DFT results

1. Ta4CN3 [P6_3/mmc, No. 194], (10-11) surface: DFT-r2SCAN specific surface energy 2.89 J/m²
2. MgSr2TeO6 [C2/m, No. 12], (001) surface: DFT-r2SCAN specific surface energy 1.41 J/m²
3. Nb2Pt3S8 [Pbam], (010) surface: r²SCAN+rVV10 specific surface energy 0.45 J/m²
4. Zn2GeTe4 [P-3m1, No. 164], (10-16) surface: r²SCAN+rVV10 (remark: perhaps lowered by a distortion) specific surface energy 0.22 J/m²
5. Pb2SrS3 [Immm, No. 71], (150) surface: r²SCAN+rVV10 specific surface energy 0.50 J/m²
6. CaSrBaH4Cl2 [I4mm, No. 107], (107) surface: DFT-r2SCAN specific surface energy 0.45 J/m²
7. VTiO3 [R3c, No. 161], (11-23) surface: DFT-r2SCAN specific surface energy 1.63 J/m²
8. Nb2N3 [P-4m2, No. 115], (100) surface: DFT-PBEsol specific surface energy 1.90 J/m²
9. CaTe (calcium monotelluride) [P6_3/mmc, No. 194], (0001) surface: r²SCAN+rVV10 specific surface energy 0.38 J/m²
10. Mo2MgSi2 [P4/mbm, No. 127], (201) surface: DFT-r2SCAN specific surface energy 2.18 J/m²
11. Al2Fe2Mn [Cmmm, No. 65], (010) surface: DFT-r2SCAN specific surface energy 1.89 J/m²
12. LuTe3 (lutetium tritelluride) [P-1, No. 2], (001) surface: r²SCAN+rVV10 specific surface energy 0.14 J/m²
13. Li16Ca8Si7O32 [I-42m, No. 121], (100) surface: DFT-r2SCAN specific surface energy 2.41 J/m²
14. TaNiLaSrO6 [Pc, No. 7], (11-1) surface: r²SCAN+U specific surface energy 1.42 J/m²
15. Co3NbTa2Si3 [Amm2, No. 38], (131) surface: DFT-r2SCAN specific surface energy 2.36 J/m²
16. LaLuB2O6 [P-1, No. 2], (2-10) surface: DFT-r2SCAN (remark: perhaps lowered by a distortion) specific surface energy 0.74 J/m²